{"compound": "MgO (magnesium oxide)", "system": "Cr substituting for Mg (Cr(Mg)), 1 in every 27 substituted", "method": "DFT (r2SCAN)", "calculated widest gap near the Fermi level [eV]": 1.979, "calculated gap between filled and empty levels [eV]": 1.143, "expt.": "undoped MgO (magnesia, Fm-3m): band gap 7.8 eV"}
{"compound": "monoclinic Pt3PdCoNiSi6", "space_group": "Pm, No. 6", "method": "SOGGA", "remark": "doubtful", "energy of mixing from Pt3PdNi2Si6 and Pt3PdCo2Si6 in the Pmm2 structure [meV/atom]": -18.11}
{"compound": "In3Al2N3As2", "space_group": "Cm", "system": "neutral F interstitial, 30-atom cell", "method": "hybrid DFT (HSE06)", "density of states within about 0.4 eV of the Fermi level [states/eV per atom]": 0.050}
{"compound": "MnPd4Cu4", "space_group": "I4/mmm", "system": "(110) surface, 11.1 Å film", "method": "DFT-PBEsol", "density of states within about 0.2 eV of the Fermi level [states/eV per atom]": 0.461, "spin polarisation near the Fermi level [%]": 1.73, "largest spin moment on one atom [μB]": 3.654}
{"compound": "monoclinic Y2ScIn3Se6 (yttrium scandium indium selenide)", "space_group": "C2/m, No. 12", "system": "(010) surface, 6.0 Å thick film", "method": "HISS", "remark": "doubtful: it includes the strain energy of another functional's geometry", "surface energy [J/m2]": 0.7}
{"compound": "CoPt2", "space_group": "I41/amd", "system": "(001) surface, 11.4 Å film", "method": "PBEsol+DMFT", "largest lasting moment of a d shell in the paramagnet [μB]": 1.895, "largest instantaneous moment of a d shell [μB]": 2.016}
{"compound": "hexagonal intermetallic Ti4GaSn", "space_group": "P-6m2, No. 187", "system": "Al substituting for Ga (Al(Ga)), 1 in every 6 substituted", "method": "HISS", "density of states within about 0.4 eV of the Fermi level [states/eV per atom]": 0.450}
{"compound": "beta-tungsten disilicide", "system": "As substituting for W (As(W)), 1 in every 9 substituted", "method": "hybrid DFT (HSE06)", "calculated gap between filled and empty levels [eV]": 0.000}
{"compound": "monoclinic Bi4TeSe5", "space_group": "Cm, No. 8", "method": "r2SCAN+D3(BJ)", "formation energy [eV/atom]": -0.4}
{"compound": "monoclinic Nb2Pt2S6TeSe", "space_group": "Cm, No. 8", "method": "r2SCAN+D3(BJ)", "formation energy [eV/atom]": -0.7}
{"compound": "orthorhombic NbWTi2O8 (niobium tungsten titanium oxide)", "space_group": "Cmm2, No. 35", "system": "neutral O vacancy defect (Vac(O)) (site 4 of 4), supercell size: 24 atoms, reference: pure elements", "method": "DFT (r2SCAN)", "formation energy [eV]": 5.6}
{"compound": "tetragonal MgCd6ZnSe8 (magnesium cadmium zinc selenide)", "space_group": "P-42m, No. 111", "system": "neutral Cd vacancy defect (Vac(Cd)) (site 2 of 3), supercell size: 32 atoms", "method": "DFT (LDA)", "net spin moment of the cell [μB]": 0.001, "largest spin moment on one atom [μB]": 0.000}
{"compound": "Cs2SCl4Br2", "space_group": "I4/mmm", "system": "Se substituting for Br, 1 in 8", "method": "N12", "net spin moment of the cell [μB]": 1.001, "largest spin moment on one atom [μB]": 0.439}
{"compound": "monoclinic Ti8C3N2(110) surface", "space_group": "C2/m, No. 12", "system": "5.1 Å thick film", "method": "DFT-PBEsol", "work function [eV]": 3.5}
{"compound": "Au6Ag5In", "system": "(001) film, about 12 Å thick ({110} on the underlying tetragonal axes), with Pd for the outermost Au", "method": "WC", "work function [eV]": 4.5}
{"compound": "MgCdSSe", "space_group": "Pm", "system": "(010) surface, 10.4 Å film", "method": "r2SCAN+SOC", "remark": "doubtful: it includes the strain energy of another functional's geometry", "surface energy [J/m2]": 0.5}